Computed values

Calculations on Cs3RbTl2In2Te4 (Pm) with HSE06 hybrid DFT yield a formation energy of -0.70 eV/atom.
With optB88-vdW, we obtain for VB3 (R-3m) a formation energy of -0.39 eV/atom.
Calculations on Hf2Ir6C (Fm-3m) with vdW-DF-cx (remark: doubtful: it includes the strain energy of another functional's geometry) yield a formation energy of -0.67 eV/atom.
Calculations on CuAgAl2O4 (I-4) with DFT (PBEsol) yield a formation energy of -1.86 eV/atom.